* BaS2 (Immm): r2SCAN theoretical Eg (direct) 1.700 eV
* tetragonal Ge2LaRu2 (I4/mmm, no. 139), lattice parameters set to LaCo2Ge2 values: HSE06 (remark: without LO-TO splitting) highest-frequency Γ mode without LO–TO splitting 324 cm^-1
* Zr2CdC (P63/mmc): mBEEF (remark: doubtful: it includes the strain energy of another functional's geometry) E_form -0.64 eV atom⁻¹
* tetragonal Hf2N2S (I4/mmm, no. 139): WC lowest ω_opt(Γ) (< 0 if imaginary) -32.50 cm^-1
* SiBr2Cl (C2/m), at 0.5 GPa: rVV10 (remark: without LO-TO splitting) highest-frequency Γ mode without LO–TO splitting 561 cm^-1
* Ba2Ag2Bi2Se5S (Pm): MACE-MPA-0+D3(BJ) (machine-learned potential) Hill shear modulus 19.56 GPa, isotropic Young's modulus in the Voigt–Reuss–Hill (VRH) scheme 50.80 GPa, Γ-point frequency of the computational cell's topmost phonon branch 206.4 cm^-1, alloy formation enthalpy from the P21/m parent compounds BaAgBiSe3 and BaAgBiS3 3.139 meV atom⁻¹, Poisson's ratio (Voigt–Reuss–Hill average) 0.299, longitudinal sound speed in the polycrystalline material 3.215 km/s
* cubic F6HfNb (Fm-3m, no. 225): r2SCAN (remark: doubtful: a missing or small moment may come from starting with too little spin, or none; without LO-TO splitting) highest-frequency Γ mode without LO–TO splitting 540 cm^-1
* hexagonal Mo3N4V (P-6m2, no. 187), [0001], [1-100] shear strain component = +2.4%: SOGGA11 theoretical VBM–CBM gap 0.00 eV
* tetragonal GeLi2MgSe4 (I-4, no. 82): r2SCAN hole eff. mass (directional harmonic avg.) 0.597 m_0, Γ-point frequency of the computational cell's topmost phonon branch 353.6 cm^-1
* cubic IrNbPb (F-43m, no. 216): WC theoretical VBM–CBM gap 0.72 eV
* rhombohedral BeBi2Cs4 (R-3m, no. 166): r2SCAN (remark: without LO-TO splitting) highest-frequency Γ mode without LO–TO splitting 653 cm^-1
* tetragonal Hg2SeTe2Zn (I-4m2, no. 119): PBEsol+D3 lowest ω_opt(Γ) (< 0 if imaginary) 17.94 cm^-1
* kesterite-type Cu2GeTe4Zn, (001) in-plane biaxial strain of -1.5%: revM06 energy difference ΔE with respect to the unstrained lattice 3.062 meV atom⁻¹, average in-plane normal stress (+ tensile, − compressive) -0.980 GPa
* rhombohedral Al3InP2Sb2 (R3m, no. 160), (0001) in-plane biaxial strain of +0.5%: PET-OMat-S (machine-learned potential) (remark: without LO-TO splitting) highest-frequency Γ mode without LO–TO splitting 418 cm^-1
* tetragonal Ag4Ga2La (I4/mmm, no. 139): PBEsol electronic density of states near the Fermi level (within about 0.2 eV) 0.391 states/eV per atom, Hill shear modulus 27.24 GPa, isotropic Young's modulus in the Voigt–Reuss–Hill (VRH) scheme 74.30 GPa, elastic stiffness c11 137.1 GPa, elastic stiffness c12 79.64 GPa, elastic stiffness c13 53.87 GPa
* triclinic AlCuInLiSTe3 (P1, no. 1): HSE06 atomic volume 27.4 A^3/atom
* monoclinic Ge4MoV (C2/m, no. 12): r²SCAN+SOC atomic volume 14.8 A^3/atom
* orthorhombic Hf2InTi2 (Immm, no. 71): LDA theoretical VBM–CBM gap 0.00 eV
* rhombohedral Al3Ga2N5 (R3m, no. 160), (0001) in-plane biaxial strain of -3.6%: PET-OMAD-S (machine-learned potential) energy difference ΔE with respect to the unstrained lattice 41.59 meV atom⁻¹, average in-plane normal stress (+ tensile, − compressive) -18.06 GPa
* rhombohedral Cd2InN (R-3m, no. 166), lattice parameters set to Mg2InN values: PBEsol (remark: doubtful) Drude ħω_p (c-axis component) 3.676 eV, ρ0λ along c 25.07 10⁻¹⁶ Ω m²
* tetragonal BiGa2Sr (P4/mmm, no. 123), lattice parameters set to SrSn2Bi values: vdW-DF3-opt1 (remark: without LO-TO splitting) highest-frequency Γ mode without LO–TO splitting 125 cm^-1
* triclinic AlGaIn2Se4 (P1, no. 1): PBEsol (remark: doubtful) total (electronic + ionic) dielectric constant 26.8
* InGa4P5 (I-4m2), on the lattice of InGa4As5: HSEsol theoretical VBM–CBM gap 1.36 eV
* trigonal BrCs3F2 (P-3m1, no. 164), (10-10) in-plane biaxial strain of -4.5%: PET-OMat-S (machine-learned potential) atomic volume 33.2 A^3/atom